compound & symmetry & case & functional & remark & result \\
\hline
Au3Ag2Sn & R32, #155 & - & HSE06 hybrid DFT & - & formation energy -0.05 eV per atom \\
MoWIrNi & Fmmm, #69 & - & DFT-LDA & - & density of states within about 0.4 eV of the Fermi energy 0.739 states/eV per atom \\
AgAlS2 & P3m1 & -0.8% biaxial strain in the (11-20) plane & PET-OMAD-S+D3(BJ) (machine-learned potential) & - & elastic strain energy 1.366 meV atom⁻¹; average in-plane stress (σ_xx + σ_yy)/2 (tensile > 0) -1.526 GPa \\
ZrPt2S2Te4 & P3m1, #156 & - & optPBE-vdW & - & V/N 25.5 Å3/atom \\
Rb4OBrI & I4mm, #107 & - & optB88-vdW & - & V/N 37.5 Å3/atom \\
BeHg3TeS3 & R3m & - & r2SCAN meta-GGA & without LO-TO splitting & highest optical phonon frequency at Γ 507 cm^-1 \\
SrMg5As4 & P-3m1, #164 & - & r2SCAN meta-GGA & - & effective mass of electrons 0.40 m₀ \\
Li3RhO4 & Cmmm, #65 & +2% biaxial strain parallel to (010) & r2SCAN+D3(BJ) & - & V/N 8.8 Å3/atom \\
InAl2As2P & P3m1, #156 & - & r2SCAN meta-GGA & - & V/N 23.8 Å3/atom \\
SrRu2GeP & I4mm, #107 & - & HSE06 hybrid DFT & - & density of states within about 0.2 eV of the Fermi energy 0.351 states/eV per atom; G_H 71.57 GPa; modulus of elasticity (Hill average) 167.6 GPa; elastic stiffness c11 245.6 GPa; elastic stiffness c12 74.14 GPa; elastic stiffness c13 38.42 GPa \\
LaTe2 (lanthanum ditelluride) & P21/c, #14 & - & r2SCAN meta-GGA & - & calculated bandgap energy 0.00 eV \\
AgCu2Al & Ama2, #40 & same cell size and shape as AgCu2Sn & DFT (PBEsol) & - & intrinsic resistivity at 300 K 10.5 μΩ-cm \\
CrSi (chromium monosilicide) & P213, #198 & - & PET-OMAD-S (machine-learned potential) & - & longitudinal wave velocity of the polycrystalline aggregate 7.832 km s⁻¹; transverse acoustic velocity v_T in polycrystalline form 4.321 km s⁻¹; Debye temperature Θ_D from the average sound velocity 630.7 K \\
W2O2Cl3F3 & Pm, #6 & - & r2SCAN+rVV10 & doubtful: the cell and its end members may not have kept one structure & energy of mixing ΔE_mix (reference states: WOF3 and WOCl3, both in space group Cmcm) -36.86 meV atom⁻¹ \\
ordered Mg0.75Zn0.25O & Pmmm, #47 & uniaxial strain ε = -3% along [010] & DFT-LDA & - & calculated bandgap energy 3.16 eV \\
Ba3SrNb2O9 & P-3m1, #164 & uniaxial strain ε = +3% along [11-20] & G0W0+BSE & - & binding energy of the first direct exciton 0.701 eV; E_X (lowest bright state) 4.418 eV; refractive index at λ = 589 nm from the Bethe–Salpeter equation 2.142 \\
Ca2CdTeO6 & R3, #146 & - & r2SCAN meta-GGA & - & effective mass of electrons 0.43 m₀ \\
Cd2Zn & C2/m, #12 & same cell size and shape as Au2Zn & optB88-vdW & - & calculated bandgap energy 0.00 eV \\
Zr3Se2S & R32, #155 & - & DFT (PBEsol) & - & V/N 18.7 Å3/atom \\
LiZrSe2 & P-3m1, #164 & uniaxial strain ε = +0.75% along [0001] & DFT (PBEsol) & - & V/N 19.5 Å3/atom \\
Sb2Ti4O11 & C2/m, #12 & - & AM05 & doubtful & hole effective mass (harmonic mean over directions) 2.562 m₀ \\
Y2VSbO8 & I-4m2, #119 & - & DFT (PBEsol) & - & effective mass of electrons 0.95 m₀ \\
ordered ZrW0.5Mo1.5 & R-3m, #166 & - & HSE06 hybrid DFT & - & V/N 18.1 Å3/atom \\
rhombohedral praseodymium orthoaluminate & - & - & optB88-vdW+U+SOC & - & total magnetic moment per atom 0.39 μB per atom \\